Task: estimate the r2SCAN+D3(BJ) result for SnPtSe4 (space group P3m1, trigonal).
Answer: D_calc 7.232 g/cm^3, mean nearest-neighbour distance 2.607 Å, lattice constant a 3.761 Å, lattice parameter c 11.80 Å and avg. NN distance at the Se site (3 neighbors) 2.607 Å

Q: What does DFT (PBE) give for L10 PdNi (space group P4/mmm)?
A: The net magnetic moment μ is 0.5 μ_B/atom.

Q: What does PET-MAD-S 1.6 (machine-learned potential) give for Pb2CaTa3O9 (space group P4/mmm, tetragonal) (+1% biaxial strain in the (001) plane)?
A: The energy relative to the unstrained structure is 3.238 meV per atom and the mean in-plane stress σ∥ (positive = tensile) is 3.888 GPa.

Q: What does rev-vdW-DF2 give for ReAsF (space group P-6m2) (at 0.5 GPa)?
A: The theoretical bandgap is 0.0 eV.

Task: estimate the MEAM (force field) result for MnFeNi (space group Cm) (+1.5% uniaxial strain along [010]).
Answer: energy relative to the unstrained structure 1.241 meV per atom and uniaxial stress (tension positive) 2.203 GPa

Task: estimate the DFT (r2SCAN) result for Zn4SSe2Te (space group P3m1) (+2.4% biaxial strain in the (0001) plane).
Answer: volume per atom 24 Å³ per atom

Q: What does SCAN give for Fe2Pt3Ni3 (space group P-4m2, tetragonal) (remark: doubtful: it includes the strain energy of another functional's geometry)?
A: The E_f is -0.3 eV per atom.

Task: estimate the vdW-DF2 result for ZnI2 (space group R-3m) (on the lattice of NiI2).
Answer: theoretical bandgap 1.4 eV
When unstrained ZnI2 (I41/acd) is measured, the band gap is 4.75 eV.